Computed values

According to DFT (PBE), trigonal InGa2PAs2 (space group P3m1) (-3.6% uniaxial strain along [1-100]) has a unit-cell edge length a of 4.010 Å, a c-axis lattice parameter of 10.18 Å, a volumetric mass density of 4.979 g/cm^3, a mean distance to the closest neighbouring atom of 2.455 Å, a shortest P–neighbor distance in the first coordination shell of 2.390 Å and a maximum distance from P to its first-shell neighbors of 2.471 Å.
According to DFT (PBEsol), trigonal PbSbAsO6 (space group P312) has a theoretical E_gap of 1.92 eV.
According to DFT (PBEsol), GdB12 (space group Fm-3m) (-1% uniaxial strain along [110]) has a cell volume per atom of 8.0 A^3/atom.
At the DFT (PBE) level, orthorhombic NiMn (space group Amm2) (at 5 GPa) shows a magnetization M of 0.00 μB per atom.